Calculated properties

WC run on BeZnTe2 (space group Pmn21), +1.2% axial strain in the [001] direction finished: calculated direct gap E_g,dir = 2.008 eV